First-principles data

Crystal  Symmetry  System  Functional  Remark  Result  observed
CdZn3S3Se  R3m  -  sX-LDA  -  calculated minimum direct energy gap 2.165 eV  -
RbNaTl2BrCl3  Pm  -  GGA-PBEsol  -  E<sub>f</sub> -1.39 eV atom⁻¹  -
SnZnS2  P-3m1  -  AM05  -  volume per atom 19.8 Å3/atom  -
ZnCaO<sub>2</sub>  P-4m2, #115  -  PET-MAD-S 1.6 (machine-learned potential)  -  softest optical mode frequency at q = 0 (negative if unstable) 192.0 cm⁻¹  -
Ga<sub>2</sub>Te<sub>3</sub>  I4<sub>1</sub>md, #109  -  r²SCAN  -  volume per atom 35.8 Å3/atom  -
FeLa<sub>3</sub>Ge  P4mm, #99  -  HSE  -  mean density of states in a window of roughly ±0.2 eV centred on E<sub>F</sub> 0.378 states/eV per atom  -
Al<sub>4</sub>In<sub>3</sub>P<sub>7</sub>  R3m, #160  -  PET-OMAD-S (machine-learned potential)  without LO-TO splitting  ω<sub>max</sub>(Γ) 450 cm⁻¹  -
Mg3SnS4  P4/mmm  -  vdW-DF  -  E<sub>f</sub> -1.32 eV atom⁻¹  -
B3 MgTe  -  +0.8% [001] uniaxial strain  r²SCAN  -  volumetric mass density 3.736 g/cm³; average nearest-neighbor distance ⟨d<sub>NN</sub>⟩ 2.799 angstrom; min. Te–1NN distance 2.799 angstrom; maximum first-shell bond length around tellurium 2.799 angstrom; average transverse strain -0.344 %  unstrained MgTe (wurtzite, P63mc): density = 3.85 g/cm³
AgF<sub>2</sub>H  P6<sub>3</sub>/mmc, #194  -  r²SCAN  doubtful: two programs disagree under PBEsol  lattice parameter a 3.712 angstrom; c 9.371 angstrom  -
ordered GaP<sub>0.5</sub>Sb<sub>0.5</sub>  R3m, #160  -2.4% [0001] uniaxial strain  BEEF-vdW  -  volume per atom 25.3 Å3/atom  -
ZnCd<sub>2</sub>CaTe<sub>4</sub>  R3m, #160  -  HISS  without LO-TO splitting  ω<sub>max</sub>(Γ) 228 cm⁻¹  -